Computed values

When rhombohedral Pb$_{4}$S$_{3}$Se in R$\bar{3}$m, No. 166 is calculated with PBEsol, the a is 4.208 Å, the lattice parameter c is 41.23 Å, the density ρ is 7.910 g/cm3, the average distance from each atom to its closest neighbor is 2.966 Å, the shortest bond length from Se to its first coordination sphere is 3.034 Å and the longest Se bond length in the first coordination shell is 3.034 Å.